First-principles data

We ran DFT (LDA) on HfO2 (polar orthorhombic, No. 29) doped with Y and Nb on 6.25% and 6.25% of the cation sites respectively ((001) film, equibiaxial strain -2%, one SQS realization, cell contents Hf28Y2Nb2O64) (remark: not checked against measurements) and found that its mean static permittivity (at fixed strain) is 20.8, its static permittivity normal to the film (at fixed strain) is 21.3, its mean optical permittivity is 5.27, its static permittivity along the long axis a (at fixed strain) is 18.6, its static permittivity along b (at fixed strain) is 22.5 and its static permittivity along the polar axis c (at fixed strain) is 21.3. We ran LAK on r2SCAN geometries on a Ga atom (neighbours O at 1.82, 1.83 and 1.86 Å; nearest metal Zn at 3.18 Å; 1.84 Å from the defect) at an O vacancy (charge +1; the missing O was bonded to 2 Ga and 1 Zn; nearest metals Ga at 1.8 Å, Ga at 2.0 Å, Zn at 2.5 Å, Zn at 3.1 Å and In at 3.3 Å) in a-InGaZnO4 obtained at a quenching rate of 270 K ps⁻¹ (remark: a learned potential made the glass; this form is never the stable one in HSE06) and found that its net s spin on the atom (in its PAW sphere) is 0.043 electrons, its net p spin on the atom (in its PAW sphere) is 0.060 electrons and its net d spin on the atom (in its PAW sphere) is 0.007 electrons. We ran PBE0-D3(BJ)//ωB97X-D3(BJ) on gaseous GaClI2 (name: chlorodiiodogallium) (remark: not checked against measurements) and found that its adiabatic ionization energy is 9.46 eV and its adiabatic electron affinity is 2.11 eV. When the adsorbed product of the step O-MoCl4* + iPrOH → O-MoCl3(OiPr)* + HCl (earlier: MoCl5 binds at O-H and loses Cl as HCl) on α-cristobalite SiO2(101) slab with single (Q3) silanols at a coverage of 4.9 nm⁻² (surface coverage 0.61 nm⁻²) is calculated with r2SCAN on r2SCAN+rVV10 geometries (remark: the product may have lower forms), the shift of the vacuum level by the adsorbate (relative to the adsorbate-free surface) is -0.10 eV. We ran ωB97M-V//ωB97X-D3(BJ) on gaseous MnMe(CO) (name: carbonyl(methyl)manganese) (remark: a structure keeps a stray imaginary mode; spin-contaminated) and found that its change in the anion's energy on relaxing from the neutral's geometry is -0.02 eV. We ran B2GP-PLYP-D3(BJ)//ωB97X-D3(BJ) on the gas-phase ion-pair formation e⁻ + Hf(NCO)3 → Hf(NCO)2⁺ + NCO⁻ + e⁻ (remark: not checked against measurements) and found that its thermochemical threshold energy at 0 K is 8.92 eV. We ran HSE06-D3//r2SCAN+rVV10 on Al(NMe2)3 adsorbed on Si(100)-(2×1), with one Cl on each dimer atom (associative (non-dissociative) adsorption at 0.85 nm⁻²) (remark: not checked against measurements; the gap nearly closes, so it's sensitive to the cell and method; counts from the monomer, though the vapour can be largely dimers; at best metastable, as a reacted form is lower in r2SCAN+rVV10) and found that its adsorption energy (negative if bound) is -0.61 eV. We ran rev-vdW-DF2 on the reaction Rh(acac)* → Rh* + acac* on Si-terminated MnP-type RhSi(011) (axes b < a < c) (acac: acetylacetonate) (remark: this method puts whole depositions too far uphill) and found that its reaction energy (each species adsorbed separately) is 0.78 eV. We ran DFT-PBEsol on P on N's site in BN in F-43m (neutral) and found that its on-site force constant of P (in any direction) is 47.6 eV/Å². We ran ωB97M-V//ωB97X-D3(BJ) on gaseous RuOF (name: fluorooxoruthenium) (remark: a ground state's spin is unsure) and found that its ground-state spin multiplicity is 2. We ran TASK on oxygen vacancy near the a-HfO2/a-InGa3Zn2O8 interface (z = 1.0 Å into amorphous HfO2, with z = 0 at interface 1) (remark: one site in one model; shallow levels aren't counted; includes a wider rearrangement of the stack; a lower structure may be missing) and found that its stable charge across the gap of amorphous InGa3Zn2O8 is 2 e. When CH3CHCH(a) → CH3CCH(a) + H(a) on the Si-terminated (111) face of NiSi2 is calculated with r2SCAN+rVV10//rev-vdW-DF2 (remark: the same calculation in rev-vdW-DF2 missed its lab check), the activation barrier from the adsorbed reactant is 1.47 eV.